Simulation summary

formula, space group, system, theory, remark, result
rutile TiO2, "P4_2/mnm, No. 136", "Zn_Ti defect, total magnetic moment 1 μB for q = -1 and 0 μB for q = -2", HSE06, one charge is never the lowest (negative U); depends on the cell's size; from an extrapolated curve; such values missed their lab check, "relaxation energy (charge -1, from the geometry of charge -2) 1.28 eV; Huang Rhys factor (charge -1, from the geometry of charge -2) 38"
rock-salt ZrN, "Fm-3m, No. 225", "Ni_Zr-V_Zr pair, minimum-energy geometry along the jump path", RPBE, a rival form or path lies close; not checked against measurements, lowest principal value of the elastic dipole (positive if it expands the crystal) -9.4 eV; middle principal value of the elastic dipole (positive if it expands the crystal) -5.0 eV; highest principal value of the elastic dipole (positive if it expands the crystal) -1.5 eV
Pd, "Fm-3m, No. 225", P hopping between interstitial positions, r2SCAN+rVV10 on rescaled r2SCAN geometries, "not checked against measurements; run without spin, though r2SCAN would give the crystal moments", migration barrier for diffusion in three dimensions (without zero-point energy) 1.41 eV; migration barrier for diffusion in three dimensions (with zero-point energy from r2SCAN) 1.38 eV
amorphous In-Ga-Zn oxide (In:Ga:Zn = 1:3:6), -, "O atom (bonded to 2 Ga and 1 Zn; 3.64 Å from the defect) at interstitial H (charge +1; as a hydroxyl; nearest metals Ga at 2.2 Å, Zn at 2.3 Å, Zn at 2.3 Å, Zn at 2.7 Å and Zn at 2.8 Å)", HSE06 on r2SCAN geometries, such values missed their lab check; a learned potential made the glass; includes a lasting rearrangement of the glass, quadrupole coupling C_Q of ¹⁷O 5.19 MHz
"Ru(PF3)4 + HCl → RuHCl(PF3)4 (gas phase, oxidative addition)", -, -, ωB97X-D3(BJ), -, "activation entropy at 298 K and 1 bar (from separated reactants, singlet path) -148.8 J/(mol K); zero-point contribution to the activation enthalpy (from separated reactants, singlet path) -1.1 kJ/mol"
monoclinic (P21/c) Hf0.5Zr0.5O2 with La on 6.25% of the cation sites and H on 3.12% of the anion sites, -, "stress-free, one quasi-random Hf15Zr15La2O62H2 cell", r2SCAN+rVV10, -, density 7.847 g/cm³; effective polar phonon frequency 343 cm-1
"hydroxylated monoclinic HfO2(001), with 7.6 bridging OH per nm²", -, "surface Hf atom (bonded to 6 O, and to Cl of the adsorbate; 1.1 Å below the adsorbate-free surface's top heavy atom) beside the adsorbed product of the step O-H* + Si2Cl6 → O-Si(SiCl3)Cl2* + HCl (SiCl3 = trichlorosilyl), coverage 0.95 per nm²", r2SCAN ΔSCF on r2SCAN+rVV10 geometries, "its lab check passed, but had no case like this; its calibration, in a metal, may not carry over; the product may have lower forms; less sure for a transition metal in a compound", "core-level Hf 4f7/2 binding energy (from the vacuum level of the adsorbate-free surface, calibrated to one measured line) 21.28 eV"
beta-Ga2O3, -, "Au_Ga defect, at the Ga site with 6 O neighbors (average distance 2.00 Å), spin moment 1 μB in the -1 charge state and 0 μB in the -2 charge state", r2SCAN, it has rearranged away from the named sites, mass-weighted displacement ΔQ between the charge states (-1/-2) 14.71 amu^½ Å; largest displacement of an atom between the charge states (-1/-2) 1.00 Å
InMe3 adsorbed on α-quartz SiO2(10-10) with 7.6 vicinal silanols per nm², -, molecularly adsorbed at 0.76 per nm², r2SCAN+rVV10, -, net Bader charge on the adsorbate 0.01 e; vacuum level shift on adsorption -0.10 eV
tetragonal SrTiO3, -, "Cr_Ti defect, charge -1, spin 3/2, about C1 symmetry, nucleus: Cr with 6 O at 1.97 to 1.99 Å, part of the defect and with the most spin", DD-PBE0 on HSE06 geometries, some of the distortion may be the host's own; its structure isn't quite that of the measured centre, net spin on the atom (in its Voronoi cell) 2.719 electrons
orthorhombic (Pca2_1) Hf0.5Zr0.5O2(001) ferroelectric capacitor with N-terminated TiN(111) electrodes at zero bias, -, "6 cation planes thick, ordered alloy, rock-salt TiN strained to fit the film, abrupt single-domain model, polarization counted from cubic fluorite, at the interface that the polarization points away from", r2SCAN+rVV10, not checked against measurements; an electrode reconstructed, areal density of contacts from the film's O to the electrode's Ti 8.8 per nm²; shortest length of contacts from the film's O to the electrode's Ti 1.92 Å; mean length of contacts from the film's O to the electrode's Ti 2.03 Å; areal density of contacts from the film's Hf to the electrode's Ti 5.0 per nm²; shortest length of contacts from the film's Hf to the electrode's Ti 3.08 Å; mean length of contacts from the film's Hf to the electrode's Ti 3.50 Å
amorphous In-Ga-Zn oxide (In:Ga:Zn = 1:2:1), -, "In atom (bonded to 6 O; 2.67 Å from the defect) at interstitial H (charge +1; as a hydroxyl; nearest metals Zn at 2.4 Å, Ga at 2.5 Å, In at 2.7 Å, Zn at 2.8 Å and Zn at 2.9 Å)", r2SCAN, "such values missed their lab check, which had only other elements; a learned potential made the glass", quadrupole coupling C_Q of ¹¹⁵In -171 MHz; field-gradient asymmetry η 0.30
sinoite (Si2N2O), -, "C_N-C_N pair, charge 0, spin 1, about C1 symmetry, nucleus: C with 3 Si at 1.80 to 1.81 Å, part of the defect, 2.88 Å from the atom with the most spin", r2SCAN on HSE06 geometries, -, net spin on the atom (in its Voronoi cell) 0.786 electrons
HfZrO4, "Pc, No. 7", "Sc_Hf-Sr_Hf pair, polar orthorhombic phase, Hf and Zr in alternate (001) planes, charge 0, spin 1/2, about C1 symmetry, nucleus: Hf with 7 O at 2.02 to 2.24 Å, 2.1 Å from the atom with the most spin", r2SCAN on HSE06 geometries, "a lower, rearranged state exists; the isotropic part lacks core polarization", isotropic ¹⁷⁷Hf hyperfine coupling a -22.8 MHz; axial ¹⁷⁷Hf hyperfine coupling b (A∥ = a + 2b) -0.79 MHz
monoclinic ZrO2, -, "Hf_Zr-Ti_Zr pair, charge -2, spin 1, about C1 symmetry, nucleus: Zr with 7 O at 1.98 to 2.32 Å, 3.93 Å from the atom with the most spin", HSE06, not checked against measurements, quadrupole coupling eQVzz/h of ⁹¹Zr -33.2 MHz; field-gradient asymmetry η 0.60
4H-SiC, "P6_3mc, No. 186", "As_Si-V_Si pair, hexagonal and quasi-cubic Si sites, net spin 1 μB at charge -2 and 0 μB at charge -3, metastable configuration at charge -2", DD-r2SCAN, such values missed their lab check, emission width at 0 K (hole capture at charge -3) 0.40 eV